{"compound": "bare tungsten(110)", "system": "reaction Mo(CO)6 → Mo(CO)5* + CO* at a full inhibitor layer of benzotriazole (bound by benzotriazole → C6H5N3*; 2.0 per nm²), less one molecule per cell,, surface cell area 1.48 nm², p = 10 Pa", "method": "transition-state theory on optB88-vdW//r2SCAN+rVV10", "remark": "not checked against measurements; an upper limit; with estimated vibrations", "log10 of the reactive sticking probability at 250 °C": 0.0}
{"compound": "gas-phase dissociative ionization e⁻ + Cu(acac)(SMe2) → Cu(acac) + Me2S⁺ + 2 e⁻", "system": "acac: acetylacetonato", "method": "B2GP-PLYP-D3(BJ)//ωB97X-D3(BJ)", "remark": "not checked against measurements", "thermodynamic threshold (T = 0 K) [eV]": 9.90}